LAK on r2SCAN geometries gives an In atom (neighbours O at 2.09, 2.12, 2.18, 2.19 and 2.26 Å; nearest metal Ga at 3.09 Å; 4.0 Å from the defect) at an O vacancy (charge +1; the missing O was bonded to 1 In, 2 Ga and 1 Zn; nearest metals Ga at 1.8 Å, Ga at 2.3 Å, In at 2.3 Å, Zn at 2.8 Å and Ga at 3.4 Å) in amorphous multicomponent oxide with In, Ga and Zn cations in a mole ratio of 2:3:1 (remark: a learned potential made the glass; this form is never the stable one in HSE06) an integrated s spin density within the atom's PAW sphere of 0.001 electrons, a l = 1 projected spin population in the atom's PAW augmentation sphere of -0.001 electrons and an atomic d spin population ρd within the PAW radius of 0.000 electrons.
HSE06 on r2SCAN geometries gives a Zn atom (neighbours O at 1.99, 2.00, 2.09, 2.11 and 2.11 Å; nearest metal Zn at 3.01 Å; 6.3 Å from the defect) at an O vacancy (charge +1; the missing O was bonded to 3 In and 1 Ga; nearest metals Ga at 2.2 Å, In at 2.3 Å, In at 2.4 Å, In at 2.8 Å and In at 3.0 Å) in amorphous InGaZnO4 of low density (5.53 g/cm³) (remark: a learned potential made the glass; this form is never the stable one in HSE06) an integrated s spin density within the atom's PAW sphere of 0.002 electrons, a l = 1 projected spin population in the atom's PAW augmentation sphere of 0.003 electrons and an atomic d spin population ρd within the PAW radius of 0.005 electrons.